First-principles data

formula, case, method, remark, result
CH3CH2OH(a) → CH3CH2O(a) + H(a) on Ru(0001) precovered with 1.3 hexafluoroacetylacetonato ligands/nm², "1.59 nm² cell, hfac: hexafluoroacetylacetonate", harmonic transition-state theory on rev-vdW-DF2, "this method missed its lab check on clean surfaces' barriers; the barrier may be too high, as the path starts above the reactants' lowest state; any barrier to entering the layer is left out", "log10 of the reactive sticking probability at 300 °C, assuming no blocking by the layer -0.9"
"loss of one H atom from adsorbed CH3CH(CH3)OH to the Mo(110) surface, leaving CH3CH(CH3)O* and H*, at a PF3 precoverage of 3.6 per nm²", slab cell with a surface area of 1.12 nm², harmonic transition-state theory on RPBE//rev-vdW-DF2, "any barrier to entering the layer is left out; may be too fast, as any rise to the separated fragments isn't counted", "log10 of the reactive sticking probability at 300 °C, assuming no blocking by the layer -7.4"
Rh(acac)(CO)2* → Rh(CH3C(O)CHC(CH2)O)(CO)2* + H* on Rh(211) with 5.6 preadsorbed Al atoms per nm², "1.78 nm² cell, acac: acetylacetonate", harmonic transition-state theory on r²SCAN+rVV10//rev-vdW-DF2, "the same calculation in rev-vdW-DF2 missed its lab check on clean surfaces' barriers; the slab's lower magnetic state isn't used; may be too fast, as any rise to the separated fragments isn't counted", log10 of the reactive uptake coefficient per gas-surface collision at T = 300 °C 0.0